{"formula": "tetragonal CdAg4La5", "sg": "P4/mmm", "xc": "AM05", "density of states within about 0.2 eV of the Fermi level [states/eV per atom]": 1.165}
{"formula": "trigonal Co2Fe3", "sg": "P-3m1", "xc": "DFT (PBEsol)", "density of states within about 0.2 eV of the Fermi level [states/eV per atom]": 0.674, "spin polarisation near the Fermi level [%]": -53.34, "largest spin moment on one atom [μB]": 2.724}
{"formula": "tetragonal Pt2CoCr", "sg": "P4/mmm", "case": "+1.5% equibiaxial strain in (001)", "xc": "DFT (PBEsol)", "remark": "doubtful", "density of states within about 0.2 eV of the Fermi level [states/eV per atom]": 1.030, "mean Fermi velocity [10⁵ m/s]": 2.842, "spin polarisation near the Fermi level [%]": 89.54, "largest spin moment on one atom [μB]": 2.649, "energy relative to the unstrained cell [meV/atom]": 6.997, "mean in-plane stress, positive in tension [GPa]": 5.385}
{"formula": "Mn5ZnGa4", "sg": "P4/mmm", "case": "+2.4% biaxial strain in the (001) plane", "xc": "r2SCAN meta-GGA", "density of states within about 0.2 eV of the Fermi level [states/eV per atom]": 0.539, "spin polarisation near the Fermi level [%]": -31.40, "largest spin moment on one atom [μB]": 3.098}
{"formula": "tetragonal PbSiGe6", "sg": "I-4", "case": "-2.25% (110) biaxial strain, out-of-plane dimension fixed", "xc": "WC", "density of states within about 0.2 eV of the Fermi level [states/eV per atom]": 0.019}
{"formula": "orthorhombic V2WC", "sg": "Cmcm", "xc": "WC", "density of states within about 0.2 eV of the Fermi level [states/eV per atom]": 0.484}
{"formula": "tetragonal CuMgBa", "sg": "P4/nmm", "xc": "sX-LDA", "density of states within about 0.2 eV of the Fermi level [states/eV per atom]": 0.741}
{"formula": "SrMnHgGa2", "sg": "P4/mmm", "xc": "DFT (PBEsol)", "density of states within about 0.2 eV of the Fermi level [states/eV per atom]": 0.350, "spin polarisation near the Fermi level [%]": -15.60, "largest spin moment on one atom [μB]": 1.118}
{"formula": "FePd4Co4", "sg": "C2/m", "xc": "r2SCAN meta-GGA", "density of states within about 0.2 eV of the Fermi level [states/eV per atom]": 0.534, "spin polarisation near the Fermi level [%]": -59.42, "largest spin moment on one atom [μB]": 3.395}
{"formula": "PdSn3P4", "sg": "I-42m", "xc": "SCAN", "density of states within about 0.2 eV of the Fermi level [states/eV per atom]": 0.069}
{"formula": "rhombohedral In3Cs3P2", "sg": "R-3m", "xc": "r2SCAN meta-GGA", "density of states within about 0.2 eV of the Fermi level [states/eV per atom]": 1.129}
{"formula": "fcc silver", "case": "+0.75% equibiaxial strain in (110)", "xc": "WC", "density of states within about 0.2 eV of the Fermi level [states/eV per atom]": 0.271, "mean Fermi velocity [10⁵ m/s]": 13.98}
{"formula": "orthorhombic ZnRh2Hf2", "sg": "Immm", "case": "with the lattice vectors of Hf2Co2Zn", "xc": "LAK", "density of states within about 0.2 eV of the Fermi level [states/eV per atom]": 0.680}
{"formula": "rhombohedral NbBaSb2", "sg": "R-3m", "xc": "HISS", "density of states within about 0.2 eV of the Fermi level [states/eV per atom]": 0.574, "mean Fermi velocity [10⁵ m/s]": 3.974}
{"formula": "Sr2TiOsO6", "sg": "Fm-3m", "xc": "HISS", "density of states within about 0.2 eV of the Fermi level [states/eV per atom]": 0.464}
{"formula": "cubic PtTaSi", "sg": "F-43m", "xc": "vdW-DF-cx", "density of states within about 0.2 eV of the Fermi level [states/eV per atom]": 1.219, "mean Fermi velocity [10⁵ m/s]": 2.624, "energy relative to the Pnma structure [meV/atom]": 444.2}